Crystal, System, Method, Force pulling the H back (at 2.14 fs) [eV/Å], Force pulling the H back (at 4.94 fs) [eV/Å], Force pulling the H back (at 9.17 fs) [eV/Å], Force pulling the H back (at 15.19 fs) [eV/Å]
"initially bare Si(100), with buckled dimers (p(2×2)), then modified (added HCl: 1.7 per nm²)", "recoil ejection of H from the surface, kick along the outward normal to the H atom, which has 1 H-Si bond to the surface and lies 0.51 Å below the highest atom, 1.18 nm² cell at 0 K, one trajectory after a recoil of 3.706 eV", r2SCAN molecular dynamics, 2.93, 2.41, 0.80, 0.32